| compound | symmetry | method | remark | lowest optical phonon at the zone centre (negative if imaginary) [cm⁻¹] |
|---|---|---|---|---|
| NaFeSn<sub>2</sub>O<sub>6</sub> | C2/c, monoclinic | MACE-MPA-0 (machine-learned potential) | not the ground state | 74.31 |
| Zr<sub>3</sub>GeO<sub>8</sub> | Amm2, orthorhombic | rigid-ion Morse (force field) | - | -178.8 |